Calculated properties

polar orthorhombic (Pca21) Hf0.5Zr0.5O2 with Mg on 6.25% of the cation sites and Ta on 12.5% of the cation sites, stress-free, one quasi-random Hf13Zr13Ta4Mg2O64 cell | DFT-LDA (remark: not checked against measurements) | VRH bulk modulus: 218 GPa | isotropic aggregate shear modulus, (GV + GR)/2: 109 GPa
tetragonal (P42/nmc) HfO2 with Sr on 3.12% of the cation sites, compensating vacancies on 1.56% of the O sites and uncompensated vacancies on 3.12% of the O sites, stress-free, one quasi-random Hf31SrO61 cell | r2SCAN+rVV10 (remark: not checked against measurements; the tetragonal cell is distorted, and is tetragonal only on average) | VRH bulk modulus: 213 GPa | isotropic aggregate shear modulus, (GV + GR)/2: 84 GPa
polar orthorhombic HfO₂ (space group Pca2_1) with 3.12% of the cations replaced by Mg and 6.25% by Nb, stress-free, Hf₂₉Nb₂MgO₆₄ SQS supercell, one configuration | GGA-PBEsol (remark: not checked against measurements) | VRH bulk modulus: 212 GPa | isotropic aggregate shear modulus, (GV + GR)/2: 110 GPa
polar orthorhombic (Pca21) ZrO2 with Al on 3.12% of the cation sites and Cl on 1.56% of the anion sites, stress-free, one quasi-random Zr31AlO63Cl cell | DFT-LDA (remark: not checked against measurements) | VRH bulk modulus: 213 GPa | isotropic aggregate shear modulus, (GV + GR)/2: 105 GPa
monoclinic P21/c ZrO₂ co-doped with Sc (12.5%) and Mo (6.25%) on the cation sublattice, stress-free, Zr₂₆Sc₄Mo₂O₆₄ SQS supercell, one configuration | r2SCAN+rVV10 (remark: not checked against measurements) | VRH bulk modulus: 157 GPa | isotropic aggregate shear modulus, (GV + GR)/2: 89 GPa
monoclinic (P21/c) HfO₂ with S on 6.25% of the anion sites, σ = 0, Hf₃₂O₆₀S₄ supercell | r2SCAN+rVV10 (remark: not checked against measurements) | VRH bulk modulus: 191 GPa | isotropic aggregate shear modulus, (GV + GR)/2: 99 GPa
monoclinic P21/c ZrO₂ co-doped with Sr (6.25%) and W (6.25%) on the cation sublattice, stress-free, Zr₂₈Sr₂W₂O₆₄ SQS supercell, one configuration | r2SCAN+rVV10 (remark: not checked against measurements) | VRH bulk modulus: 143 GPa | isotropic aggregate shear modulus, (GV + GR)/2: 83 GPa
Na-substituted polar orthorhombic Hf₀.₅Zr₀.₅O₂ with Na on 6.25% of cation sites and 4.69% of the O sites vacant to compensate it, stress-free, Hf₁₅Zr₁₅Na₂O₆₁ SQS supercell, one configuration | GGA-PBEsol (remark: not checked against measurements) | VRH bulk modulus: 189 GPa | isotropic aggregate shear modulus, (GV + GR)/2: 81 GPa
Na-substituted polar orthorhombic ZrO₂ with Na on 6.25% of cation sites and 4.69% of the O sites vacant to compensate it, stress-free, Zr₃₀Na₂O₆₁ SQS supercell, one configuration | DFT-LDA (remark: not checked against measurements) | VRH bulk modulus: 202 GPa | isotropic aggregate shear modulus, (GV + GR)/2: 87 GPa
o-HfO₂ (Pca2_1) anion-codoped with N (1.56% of the anion sites) and H (1.56% of the anion sites), σ = 0, Hf₃₂O₆₂NH supercell | HSE (remark: not checked against measurements) | VRH bulk modulus: 223 GPa | isotropic aggregate shear modulus, (GV + GR)/2: 118 GPa
polar orthorhombic HfO₂ (space group Pca2_1) with 3.12% of the cations replaced by Ca and 3.12% by Mo, stress-free, Hf₃₀CaMoO₆₄ SQS supercell, one configuration | r2SCAN+rVV10 (remark: not checked against measurements) | VRH bulk modulus: 212 GPa | isotropic aggregate shear modulus, (GV + GR)/2: 114 GPa
monoclinic Hf₀.₂₅Zr₀.₇₅O₂, space group P21/c, doped with aluminum (12.5% of cation sites) and containing 3.12% compensating oxygen vacancies, stress-free, Zr₂₁Hf₇Al₄O₆₂ SQS supercell, one configuration | r2SCAN+rVV10 (remark: not checked against measurements) | VRH bulk modulus: 164 GPa | isotropic aggregate shear modulus, (GV + GR)/2: 90 GPa
polar orthorhombic Hf₀.₅Zr₀.₅O₂ (space group Pca2_1) with 3.12% of the cations replaced by Ba and 3.12% by W, stress-free, Hf₁₅Zr₁₅BaWO₆₄ SQS supercell, one configuration | HSE (remark: not checked against measurements) | VRH bulk modulus: 154 GPa | isotropic aggregate shear modulus, (GV + GR)/2: 95 GPa
polar orthorhombic (Pca21) ZrO2 with Zn on 6.25% of the cation sites and W on 6.25% of the cation sites, stress-free, one quasi-random Zr28Zn2W2O64 cell | DFT-LDA (remark: not checked against measurements) | VRH bulk modulus: 209 GPa | isotropic aggregate shear modulus, (GV + GR)/2: 98 GPa